Compound & Space group & System & Functional & Result \\
\hline
TiWNi2Si2 & No. 11 & (010) facet, 7.2 Å film & HSE06 & work function 4.65 eV \\
Cs2AgAuCl2Br4 & No. 139 & (100) facet, 15.1 Å film & HSE06 & theoretical smallest direct gap 1.928 eV \\